First-principles data

Ni₂AuSn (F4̄3m), with the lattice vectors of Ni₂CuSn
functional: LDA
calculated bandgap energy: 0.00 eV

sodium oxide (Fd3̄m), -1% equibiaxial strain in (111)
functional: TASK
calculated bandgap energy: 2.87 eV

Zr₈W (I4/mmm), +0.5% equibiaxial strain in (001)
functional: PBEsol
calculated bandgap energy: 0.00 eV

Al₂GeSe (I4̄2d), P = 4 GPa
functional: SCAN0
calculated bandgap energy: 2.53 eV

Zr4VGe3 (I4/mcm)
functional: HSE06
calculated bandgap energy: 0.00 eV

ordered Ga₀.₃₇₅Al₀.₆₂₅N (P1), P1-type order, 58% pairs of dissimilar atoms
functional: rev-vdW-DF2
calculated bandgap energy: 3.33 eV

Cs₃RbOI₂ (Immm), -1% equibiaxial strain in (001)
functional: PBE0
calculated bandgap energy: 2.65 eV

Ba₂ZrS₂Te₂ (I4/mmm), +3% [001] uniaxial strain
functional: r2SCAN
calculated bandgap energy: 0.33 eV